Simulation summary

* Hf2MnIr in Fm-3m: HISS (remark: doubtful) electronic density of states near the Fermi level (within about 0.4 eV) 0.085 states/eV per atom
* La2AgAl7 in P4mm, neutral La vacancy defect (Vac(La)) (next to 16 Al), cell size N_atoms = 40: vdW-DF-cx electronic density of states near the Fermi level (within about 0.4 eV) 0.345 states/eV per atom
* Cu in Fm-3m, In substituting for Cu, 1 in 27: PBEsol electronic density of states near the Fermi level (within about 0.4 eV) 0.281 states/eV per atom
* Ga3Al3N5As in P3m1, neutral F interstitial, 48-atom cell: rev-vdW-DF2 electronic density of states near the Fermi level (within about 0.4 eV) 0.076 states/eV per atom
* Hf2Fe2Zn in P4/mbm, Mn substituting for Fe (Mn(Fe)), 1 of 12 replaced: HSE06 electronic density of states near the Fermi level (within about 0.4 eV) 0.521 states/eV per atom, spin polarisation near the Fermi level 9.24 %, net spin magnetization integrated over the cell 21.1 μ_B, maximum atom-resolved spin moment 2.914 μ_B
* La6PtSe5 in C2/m: vdW-DF3-opt1 electronic density of states near the Fermi level (within about 0.4 eV) 0.601 states/eV per atom
* yttrium nickel borocarbide in I4/mmm, neutral Y vacancy defect (Vac(Y)), cell size N_atoms = 30: PBEsol electronic density of states near the Fermi level (within about 0.4 eV) 0.328 states/eV per atom
* Ti6ZnGa in P4/mmm, neutral Zn antisite on the Ti site (Zn(Ti)) (next to 4 Ga and 8 Ti), cell size N_atoms = 32: MS1 electronic density of states near the Fermi level (within about 0.4 eV) 1.076 states/eV per atom
* La2Zn7Ga in P-4m2, neutral Zn vacancy defect (Vac(Zn)) (site 5 of 5), cell size N_atoms = 30: PBEsol electronic density of states near the Fermi level (within about 0.4 eV) 0.625 states/eV per atom
* Ti2MoC2Si in P63mc: LDA electronic density of states near the Fermi level (within about 0.4 eV) 0.373 states/eV per atom
* Ti4Mo2Si5 in C2/c: SOGGA11 electronic density of states near the Fermi level (within about 0.4 eV) 0.516 states/eV per atom
* Zr2TaSe6, neutral Ta vacancy in a sheet, 36-atom cell: r2SCAN+SOC electronic density of states near the Fermi level (within about 0.4 eV) 0.222 states/eV per atom
* V in Im-3m: HSE06 electronic density of states near the Fermi level (within about 0.4 eV) 1.280 states/eV per atom
* Ni2In3 in P-3m1: vdW-DF2 electronic density of states near the Fermi level (within about 0.4 eV) 0.446 states/eV per atom
* Ti3PtO in I4/mcm, Zr substituting for Ti (Zr(Ti)) (15-fold site), dopant: Zr, 16.7%: r2SCAN electronic density of states near the Fermi level (within about 0.4 eV) 0.931 states/eV per atom
* In7N3P3As in Cm, C substituting for P (C(P)) (site 1 of 3), 1 of 6 replaced: PBEsol (remark: doubtful: it relaxed to a cell whose proportions differ from the given one's by over 8%) electronic density of states near the Fermi level (within about 0.4 eV) 0.138 states/eV per atom
* Ba2ZnAl7 in P-4m2, Y substituting for Ba (Y(Ba)), 1 of 8 replaced: r2SCAN+D3(BJ)+SOC electronic density of states near the Fermi level (within about 0.4 eV) 0.253 states/eV per atom
* SrNi4In2 in I4/mcm, Pb substituting for In (Pb(In)), 1 of 8 replaced: r2SCAN electronic density of states near the Fermi level (within about 0.4 eV) 0.888 states/eV per atom
* NaCl-type scandium monosulfide: HSE06 electronic density of states near the Fermi level (within about 0.4 eV) 0.444 states/eV per atom
* HfPtAl in P-62m, Pd substituting for Pt (Pd(Pt)) (next to 3 Al and 6 Hf), 1 of 9 replaced: rMS-RPBEl electronic density of states near the Fermi level (within about 0.4 eV) 0.350 states/eV per atom
* WPt12 in Im-3, neutral Pt vacancy defect (Vac(Pt)), cell size N_atoms = 26: r2SCAN+SOC electronic density of states near the Fermi level (within about 0.4 eV) 0.971 states/eV per atom
* YCuSi in Pmmm, Ga substituting for Si, 1 in 8: PBEsol electronic density of states near the Fermi level (within about 0.4 eV) 0.513 states/eV per atom
* Hf2Ta2S5Se3 in P3m1: LAK electronic density of states near the Fermi level (within about 0.4 eV) 0.324 states/eV per atom
* Nb4W2RuCu in R-3m: r2SCAN electronic density of states near the Fermi level (within about 0.4 eV) 0.554 states/eV per atom